DFT results

TiSi (Pnma), cleavage on the (100) plane, FeB-type structure, axes b < c < a, with a stepped cut in a cell of 4.99 × 7.26 Å by r2SCAN (remark: not checked against measurements; r2SCAN probably overstates the clean faces' magnetism) -> relaxed work of separation (both faces together, for the lowest structure found in r2SCAN) 4.75 J/m²
InP (F-43m), brittle cleavage parallel to the (100) crystallographic plane, stepped cut, 5.91 × 5.91 Å cell by HSE06 on r²SCAN geometries (remark: not checked against measurements; the clean faces are a reconstruction, which may need heat to form; may depend on the slab's thickness) -> relaxed work of separation (both faces together, for the lowest structure found in r2SCAN) 1.859 J/m²
Ni2Al3 (P-3m1), cleavage on the (10-10) plane, D513 structure, cut between atomic planes 1.16 Å apart, with Al outermost on one side and Ni and Al on the other by RPBE on rescaled r²SCAN geometries (remark: not checked against measurements) -> relaxed work of separation (both faces together, in the 1×1 cell) 3.27 J/m², rigid work of separation (both faces together, unrelaxed) 3.48 J/m², peak traction (in rigid separation, estimated at r2SCAN's peak opening) 21.8 GPa
Ti2N (P42/mnm), cleavage on the (100) plane, anti-rutile-type structure, cut between atomic planes 0.46 Å apart, with Ti outermost on both sides by RPBE on rescaled r²SCAN geometries (remark: not checked against measurements) -> relaxed work of separation (both faces together, in the 1×1 cell) 5.05 J/m², rigid work of separation (both faces together, unrelaxed) 5.74 J/m², peak traction (in rigid separation, estimated at r2SCAN's peak opening) 32.4 GPa
SiC (F-43m), brittle cleavage parallel to the (100) crystallographic plane, split across an interplanar gap of 1.09 Å, exposing silicon on one face and carbon on the opposite face by r2SCAN (remark: not checked against measurements; may depend on the slab's thickness) -> relaxed work of separation (both faces together, in the 1×1 cell) 9.91 J/m², rigid work of separation (both faces together, unrelaxed) 10.69 J/m², rigid work of separation per broken bond 3.16 eV
Ga2O3 (C2/m), brittle cleavage parallel to the (111) crystallographic plane, β-Ga2O3 type, a > c > b, monoclinic angle 104°, cut across a 1.16 Å interlayer spacing, O termination on both faces by HSE06 on r²SCAN geometries (remark: not checked against measurements; a lower structure may be missing) -> relaxed work of separation (both faces together, in the 1×1 cell) 2.82 J/m²
Al3Ir (P6_3/mmc), brittle cleavage parallel to the (01-12) crystallographic plane, Na3As-type, cleaved between atomic planes spaced 0.89 Å apart, both surfaces Ir/Al-terminated by r²SCAN+rVV10 on r²SCAN geometries (remark: not checked against measurements) -> relaxed work of separation (both faces together, in the 1×1 cell) 3.31 J/m², rigid work of separation (both faces together, unrelaxed) 4.02 J/m², peak traction (in rigid separation, estimated at r2SCAN's peak opening) 26.9 GPa
Cu (Fm-3m), (111) cleavage through a layer of substitutional Sn on Cu sites, Sn areal density 2.01 nm⁻², i.e. 1 per 9 in-plane primitive cells, uncharged cell, interlayer spacing 2.06 Å at the cut by r2SCAN (remark: not checked against measurements) -> relaxed work of separation (both faces together) 2.64 J/m²